With SCAN, we obtain for GeSb2Te4 [R-3m] an average DOS within approximately ±0.4 eV of the Fermi level of 0.428 states/eV per atom.

With PBE, we obtain for HfTa$_{2}$C$_{3}$(10-10) surface [P-3m1, #164] (5.5 Å thick film) an average DOS within approximately ±0.2 eV of the Fermi level of 0.515 states/eV per atom.